DFT results

triclinic P1 S2 Se2 Y1 in P-1, triclinic
functional: r2SCAN+rVV10
E$_{hull}$: 13 meV/atom
cohesive energy: 4.34 eV per atom
calculated density: 3.71 g cm⁻³

2H-tungsten(IV) sulfide in P6$_{3}$/mmc, hexagonal, V$_{W}$-N$_{S}$ associate
functional: hybrid DFT (HSE06)
remark: N_S–v_W(-3) may not be converged
(2-/3-) level relative to the valence band maximum: 1.30 eV
(2-/3-) level's depth below the conduction band minimum: 0.21 eV

příbramite (CuSbSe2) in Pnma, (001) surface, ending in CuSe over Se, from the bulk band edges
functional: hybrid DFT (HSE06)
ionization potential: 5.90 eV
measured: CuSbSe2 (Pnma): ionisation energy 4.88 eV (hydrazine solution-processed film)

tetragonal YC2 in I4/mmm, (101) surface, ending in half a plane of Y over C
functional: DFT (r2SCAN)
WF: 2.41 eV

monoclinic As1 Ba3 N1(1 0 0) surface in C2/m, monoclinic, top layer BaAs, then 2 Ba, from the bulk band edges
functional: hybrid DFT (HSE06)
E$_{vac}$ − E$_{CBM}$: 1.48 eV

cubic GdB$_{12}$ (gadolinium dodecaboride) in Fm-3m, cubic, (1 1 0) facet, top layer a half layer of GdB$_{2}$, then 5 B
functional: DFT (r2SCAN)
WF: 4.02 eV

rhombohedral As1 Hg1 In1 Se1(0001) surface in R3m, rhombohedral, top layer a half layer of Hg, then As
functional: r2SCAN+rVV10
WF: 4.59 eV

Sc2Se3 in C2/m, As on Se's site, site 8j at 0.25 0.34 0.76, in the growth that favours it most
functional: r2SCAN with HSE06 band edges
E$_{form}$ at the VBM (q = +3): 1.45 eV
E$_{form}$ at the VBM (q = +2): 1.40 eV
E$_{form}$ at the VBM (q = +1): 1.27 eV
E$_{form}$ at the VBM (q = 0): 1.38 eV
E$_{form}$ at the VBM (q = -1): 1.75 eV